First-principles data

optB88-vdW gives the (001) face of HfTi₅In₆ intermetallic (Immm, No. 71) (19.0 Å thick film) a mean density of states in a window of roughly ±0.2 eV centred on EF of 0.966 states/eV per atom.
r2SCAN meta-GGA predicts that As_Cu in anti-ReO3 Cu₃N (As doping level: 4.17%) has a computed HOMO-LUMO energy gap ΔEHL of 0.000 eV.
HSE06 hybrid DFT predicts that Au_Ni (next to 9 Ni and 3 Pt) in Pt₃Ni₅ intermetallic (C2/m, No. 12) (sublattice concentration 1/15) (remark: doubtful: the cells may be in different spin or electronic states, so their differences needn't come from the stated change) has a substitutional energy of -0.1 eV.
HSE12s predicts that the (100) face of FeCoGa intermetallic (I4mm, No. 107) (7.1 Å thick film) (remark: doubtful: it includes the strain energy of another functional's geometry) has an E_surf of 1.3 J/m^2.
WC predicts that the (010) surface of Au3In5Sb (Imm2) (13.9 Å film) (remark: doubtful: it includes the strain energy of another functional's geometry) has an E_surf of 0.7 J/m^2.
DFT (PBEsol) gives actinium zinc vanadium nitride (AcZn₂VN₄) (I-42m, No. 121) a directionally averaged hole effective mass (harmonic mean) of 0.667 m0, a modulus of rigidity (Hill average) of 51.52 GPa, a Young's modulus (Voigt–Reuss–Hill average) of 138.2 GPa, a C11 of 249.3 GPa and a C12 of 136.3 GPa.
HSE06+D3(BJ) predicts that V_Se⁰ (site 6 of 7) in Ta₄MoS₃Se₇ (R3m, No. 160) (45 atoms per supercell) has a mean density of states in a window of roughly ±0.4 eV centred on EF of 0.405 states/eV per atom.
AM05 gives a neutral H interstitial in Ca2MnSbO6 (C2/m) (40-atom cell) (remark: not the ground state) a total magnetization of the cell of 17 Bohr magnetons and a highest spin moment of any atom of 3.750 Bohr magnetons.
DFT (PBEsol) gives the (101) surface of Hf3RhCu2 (P4/mmm) (9.2 Å film) a mean density of states in a window of roughly ±0.2 eV centred on EF of 1.056 states/eV per atom.
r2SCAN meta-GGA predicts that VCr₂Fe₆ intermetallic (Immm, No. 71) (remark: doubtful) has a volume per atom of 12 Å³ per atom.
HSE06 hybrid DFT gives Ba₂PdPH (P2₁/m, No. 11) an enthalpy of formation of -0.9 eV/atom.
DFT (PBEsol) gives Ti₄Ru₅Al intermetallic (P4/mmm, No. 123) a volume per atom of 14 Å³ per atom.
r2SCAN meta-GGA predicts that Pt_Al⁰ (site 4 of 4) in TiWPt₂Al₄ intermetallic (Pmm2, No. 25) (32 atoms per supercell) has a mean density of states in a window of roughly ±0.4 eV centred on EF of 0.582 states/eV per atom.
DFT (PBEsol) gives K₄SrCd₃Bi₄ intermetallic (I-42m, No. 121) a volume per atom of 35 Å³ per atom.
PET-MAD-S 1.6 (machine-learned potential) predicts that BaAgZn₂Pb intermetallic (Imm2, No. 44) has a volume per atom of 25 Å³ per atom.
r2SCAN meta-GGA gives As_Ti in 1T-TiSe₂ (sublattice concentration 1/9) a mean density of states in a window of roughly ±0.4 eV centred on EF of 0.247 states/eV per atom.
DFT-LDA predicts that V_Ga⁰ (site 5 of 8) in Ga₈P₅Sb₃ (Pm, No. 6) (relative to the pure elements, supercell of 32 atoms) (remark: doubtful: it includes the strain energy of another functional's geometry) has a defect formation enthalpy ΔHf of 3.1 eV.
HSE06 hybrid DFT gives ZrPdIn2 (P4/mmm) a mean density of states in a window of roughly ±0.4 eV centred on EF of 0.354 states/eV per atom.
rev-vdW-DF2 gives Ta_Al⁰ (next to 8 Al, 1 Nb, 1 Ta and 2 W) in TaNbWAl₉ intermetallic (Fmm2, No. 42) (36 atoms per supercell) a mean density of states in a window of roughly ±0.4 eV centred on EF of 0.290 states/eV per atom.
optPBE-vdW gives CoGa2 (Fddd) (remark: doubtful: it includes the strain energy of another functional's geometry) an enthalpy of formation of -0.2 eV/atom.
HSE06 hybrid DFT gives Sr2Hg4In2BiSb (Cm) a mean density of states in a window of roughly ±0.4 eV centred on EF of 0.197 states/eV per atom.
r2SCAN+D3(BJ) gives LaAt₃ (Cmcm, No. 63) a lattice parameter a of 4.498 Å, a lattice parameter b of 14.61 Å, a unit-cell edge length c of 10.40 Å, a ρ of 7.471 g/cc, a ⟨dNN⟩ of 3.342 Å and a mean interlayer d-spacing of 7.305 Å.
PET-OMat-S (machine-learned potential) gives Co_Ni in NbNi₂Al₅ intermetallic (C2/m, No. 12) (sublattice concentration 1/8) a substitutional energy of 0.2 eV.
HSE06 hybrid DFT predicts that the (001) surface of Zn2ZrF8 (C2/m) (4.3 Å film) has a computed Eg^dir of 7.126 eV.
evGW0@r2SCAN predicts that LaBiO₂I₂ (P4mm, No. 99) has a median optical transition energy E_med of 6.988 eV.
r2SCAN meta-GGA predicts that V_Bi⁰ (5-fold site) in RhPt₂Bi₄ intermetallic (C2/m, No. 12) (28 atoms per supercell) has a mean density of states in a window of roughly ±0.4 eV centred on EF of 0.489 states/eV per atom.
DFT (PBEsol) predicts that the (001) face of GeSi₂ (I4₁/amd, No. 141) (12.4 Å film with H-terminated surfaces) has an ionization potential of 4.8 eV.
TM gives the (001) face of yttrium scandium oxide (YScO₃) (Pnma, No. 62) (8.1 Å thick film) (remark: doubtful: it includes the strain energy of another functional's geometry) an E_surf of 1.6 J/m^2.
HSE06 hybrid DFT gives GdZnPO (R-3m, No. 166) a highest spin moment of any atom of 6.850 Bohr magnetons.
HISS predicts that indium gallium antimonide (InGa₂Sb₃) (Cmc2₁, No. 36) has a computed Eg^dir of 0.753 eV and a directionally averaged hole effective mass (harmonic mean) of 0.108 m0.
r2SCAN meta-GGA gives a film with its surfaces parallel to the (010) planes of PtNi₂ intermetallic (film thickness ~11 Å) a total magnetic moment per atom of 0.7 μB/atom.
WC predicts that Pt_Rh in HfRhNi₄ intermetallic (F-43m, No. 216) (sublattice concentration 1/4) has a mean density of states in a window of roughly ±0.4 eV centred on EF of 1.337 states/eV per atom.